Within DFT-HSE06, Li2N2Ti (P-3m1) (uniaxial strain ∥ [1-100]: +2.4%) is found to have a computed E_gap of 1.9 eV. Br2Cs2I4Th (C2/m) was studied in PET-OMat-S (machine-learned potential), where its highest Γ-point phonon frequency of the simulation cell equals 184.3 cm⁻¹ and its mixing energy relative to Cs2ThI6 and Cs2ThBr6 in the P-3m1 structure equals -1.016 meV per atom. BeCd4Se3Te2 (Imm2) was studied in DFT-r2SCAN, where its V/N equals 29 Å3/atom. Within mTASK, AlSe (R3m) is found to have a computed E_gap of 2.4 eV. Within DFT-r2SCAN, D022 Pd3Ta (+1.5% biaxial strain parallel to (001)) is found to have a D(E) averaged from about 0.2 eV below to about 0.2 eV above EF of 0.352 states/eV per atom, an average Fermi velocity of 5.457 10⁵ m/s, a strain energy of 6.804 meV per atom and an average of the two in-plane principal stresses (tension taken as positive) of 4.536 GPa. Rb2MnBr4 (I4/mmm) was studied in DFT-HSE06 (remark: not the ground state), where its V/N equals 35 Å3/atom. Within DFT-PBEsol, Cs5HBr4 (C2/m) is found to have a V/N of 44 Å3/atom. Within DFT-PBEsol, AlCu2GaO4 (Pmma) is found to have a V/N of 10 Å3/atom. CNb2Sb (R-3m) was studied in DFT-HSE06, where its computed E_gap equals 0.0 eV. Within PET-OMat-S (machine-learned potential), AuO2Sc (P63/mmc) (+1% biaxial strain parallel to (0001)) is found to have a directionally averaged lattice thermal conductivity κL at 300 K of 14.01 W/m·K, a phonon thermal conductivity κph in the plane normal to c at 300 K of 10.87 W/m·K, a lattice thermal conductivity parallel to c (300 K) of 20.28 W/m·K and a mean κ_lat of the monoisotopic crystal at T = 300 K of 14.01 W/m·K. Al3Co2 (P-3m1) was studied in DFT-HSE06, where its formation energy from the elements equals -0.2 eV atom⁻¹. Ge2P4Si (Fd-3m) was studied in DFT-PBEsol, where its formation energy from the elements equals 0.2 eV atom⁻¹.